[DFT-PBEsol] Heusler Co2MnGa, ε_[110] = +0.8%, uniaxial: cell volume per atom = 11.2 Å3/atom
[r2SCAN+D3(BJ)] CsK3H4 in I4/mmm, at 4.5 GPa: cell volume per atom = 19.9 Å3/atom
[vdW-DF3-opt1] RbBrF2 in R-3m, #166, biaxially strained by -0.75% in the (0001) plane: cell volume per atom = 26.1 Å3/atom
[DFT (r2SCAN)] Ag2HgSiSe4 in Pmn2_1, #31: cell volume per atom = 25.8 Å3/atom